{"compound": "CaSb4", "space_group": "P2_1/c", "method": "DFT-HSE06", "calculated lowest direct band-gap energy E_dir [eV]": 1.086}
{"compound": "Hf2VSn", "space_group": "P4/mmm", "method": "SevenNet-l3i5 (machine-learned potential)", "remark": "doubtful: it relaxed to a cell whose proportions differ from the given one's by over 8%", "atomic volume [Å³/atom]": 19.3}
{"compound": "Mg2In4AlZnSn4", "space_group": "I222", "system": "(010)-plane biaxial strain: -1%", "method": "PET-MAD-S 1.6 (machine-learned potential)", "atomic volume [Å³/atom]": 24.5}
{"compound": "Zr3NbGa2C2", "space_group": "P-3m1", "method": "PET-OMat-S (machine-learned potential)", "ΔE_f [eV per atom]": -0.72}
{"compound": "CsSbN2", "space_group": "Fd-3m", "method": "GW (G0W0@HSE06)", "calculated lowest direct band-gap energy E_dir [eV]": 1.975}
{"compound": "In4GaBN6", "space_group": "P3", "method": "GFN1-xTB (tight binding)", "remark": "without LO-TO splitting", "top zone-centre optical mode [cm⁻¹]": 759}
{"compound": "CH6F6N3As", "space_group": "R-3m", "system": "at 3 GPa", "method": "HSE06+D3(BJ)", "calculated bandgap energy [eV]": 5.24}
{"compound": "HgSe (mercury(II) selenide)", "space_group": "P3_221", "system": "uniaxial [1-100] strain of +0.8%", "method": "DD-r2SCANH", "calculated lowest direct band-gap energy E_dir [eV]": 2.176, "observed": "unstrained HgSe (F-43m): band gap 0.0 eV (zero-gap material)"}
{"compound": "LaAlO", "space_group": "P4/nmm", "system": "+2% biaxial (001) strain at constant perpendicular cell length", "method": "DFT (LDA)", "electronic DOS in a window of about ±0.2 eV centered on the Fermi energy [states/eV per atom]": 0.562}
{"compound": "CrCu3", "space_group": "Pm-3m", "method": "WC", "remark": "not the ground state", "ΔE_f [eV per atom]": 0.28}
{"compound": "CsNaMgPb", "space_group": "Ama2", "system": "uniaxial [001] strain of +1.5%", "method": "DFT-PBEsol", "atomic volume [Å³/atom]": 40.0}
{"compound": "C8H7PO2", "space_group": "P2_1", "method": "r2SCAN+D3(BJ)", "calculated lowest direct band-gap energy E_dir [eV]": 2.812}
{"compound": "ScTiAg4", "space_group": "P4/mmm", "method": "DFT-PBEsol", "crystallographic density D_x [g/cc]": 8.452, "average nearest-neighbor distance ⟨d_NN⟩ [Å]": 2.825, "a-axis lattice constant [Å]": 3.438, "c-axis lattice parameter [Å]": 8.715, "avg. 1NN shell distance (Ag site) [Å]": 2.945}
{"compound": "Fe3PtNi4", "space_group": "C2/m", "method": "DFT-HSE06", "net magnetization [μB/atom]": 1.59}
{"compound": "Cs2KVI6", "space_group": "Fm-3m", "method": "MACE-MPA-0 (machine-learned potential)", "remark": "without LO-TO splitting", "top zone-centre optical mode [cm⁻¹]": 182}
{"compound": "In2SnSe", "space_group": "Fdd2", "method": "DFT-PBEsol", "atomic volume [Å³/atom]": 32.3}
{"compound": "ZrTa2Fe3", "space_group": "P4/mmm", "system": "spins alternating (100) planes", "method": "DFT-PBEsol", "electronic DOS in a window of about ±0.4 eV centered on the Fermi energy [states/eV per atom]": 0.887, "maximum site-projected spin moment [μB]": 0.911, "total energy with respect to the ferromagnetically initialised solution [meV per Fe atom]": 9.60}
{"compound": "KCoBr3", "space_group": "P6_3/mmc", "system": "in the ferromagnetic phase", "method": "DFT-HSE06", "net magnetization [μB/atom]": 0.60}
{"compound": "Cu2Co3In3", "space_group": "P-62m", "method": "DFT-r2SCAN", "atomic volume [Å³/atom]": 15.9}
{"compound": "Cr3C2 (trichromium dicarbide)", "space_group": "Cmcm", "system": "uniaxial [010] strain of -1.2%", "method": "DFT-HSE06", "electronic DOS in a window of about ±0.2 eV centered on the Fermi energy [states/eV per atom]": 0.421, "ΔE vs. the undeformed cell [meV/atom]": 1.880, "uniaxial stress (+ tensile, − compressive) [GPa]": -5.659}
{"compound": "Mg3HgS4", "space_group": "P-43m", "method": "SCAN", "ΔE_f [eV per atom]": -1.32}
{"compound": "CdHg3S4", "space_group": "R3m", "system": "uniaxial [1-100] strain of +2.4%", "method": "PBEsol+D3(BJ)", "ΔE vs. the undeformed cell [meV/atom]": 1.524, "uniaxial stress (+ tensile, − compressive) [GPa]": 0.883}
{"compound": "Pb2VO4", "space_group": "I4/mmm", "system": "on the lattice of Ba2VO4", "method": "DFT-r2SCAN", "net magnetization [μB/atom]": 0.14}
{"compound": "MoPtAl", "space_group": "Cmmm", "method": "DFT-PBEsol", "lowest optical phonon frequency at Γ (imaginary shown as negative) [cm⁻¹]": 44.94}